{"formula": "tetragonal Ga2GeS", "sg": "I-42d, #122", "xc": "HSE06", "net moment [μB/atom]": 0.00}
{"formula": "tetragonal Cu2MgSiTe4", "sg": "I-42m, #121", "xc": "r2SCAN+rVV10", "net moment [μB/atom]": 0.00}
{"formula": "tetragonal Pb3Sn", "sg": "P-4m2, #115", "xc": "r²SCAN", "net moment [μB/atom]": 0.00}
{"formula": "monoclinic HoO6TaTi", "sg": "P2_1/c, #14", "xc": "r2SCANh", "remark": "4f moments left out", "net moment [μB/atom]": 0.00}
{"formula": "rhombohedral Pd3Rh2", "sg": "R-3m, #166", "xc": "PBEsol", "net moment [μB/atom]": 0.00}
{"formula": "CsLaHgTe3", "sg": "Cmcm", "xc": "r2SCAN+rVV10", "net moment [μB/atom]": 0.00}
{"formula": "orthorhombic BCuIr", "sg": "Fdd2, #43", "xc": "r²SCAN", "net moment [μB/atom]": 0.00}
{"formula": "LaIrAl4", "sg": "Pmma", "xc": "r²SCAN", "net moment [μB/atom]": 0.00}